Computed values

compound  symmetry  theory  remark  electron MFP for e-ph scattering ℓe-ph(300 K) [nm]  phonon-limited electrical resistivity at 300 K [uOhm cm]
tetragonal NiPd3  I4/mmm, #139  phonons alone in PBEsol, with the spins held in order, at 300 K  -  41.9  4.69
D03 Fe3Co  Fm-3m  phonons alone in PBEsol, with the spins held in order, at 300 K  -  23.4  5.67
VMnCo4Ge2  R-3m  phonons alone in PBEsol, with the spins held in order, at 300 K  -  2.8  109.82
hexagonal Fe3GaSn2  P6/mmm, #191  phonons alone in PBEsol, with the spins held in order, at 300 K  -  12.8  23.66
tetragonal FeCo3Ni4  P4/mmm, #123  phonons alone in PBEsol, with the spins held in order, at 300 K  -  66.9  2.02
Fe13Si3  Pm-3m  phonons alone in PBEsol, with the spins held in order, at 300 K  -  4.4  30.82
FeCr2Te4  C2/m  phonons alone in PBEsol, with the spins held in order, at 300 K  relaxed again to an a axis 8% shorter than its try's  5.2  88.17
orthorhombic CoNi2  Cmcm, #63  phonons alone in PBEsol, with the spins held in order, at 300 K  -  62.8  2.29
L12 Ni3Cu  -  phonons alone in PBEsol, with the spins held in order, at 300 K  -  50.9  2.35
cubic Fe3Pd  Fm-3m, #225  phonons alone in PBEsol, with the spins held in order, at 300 K  -  48.1  4.18
orthorhombic CoPd5  Cmmm, #65  phonons alone in PBEsol, with the spins held in order, at 300 K  -  35.8  5.00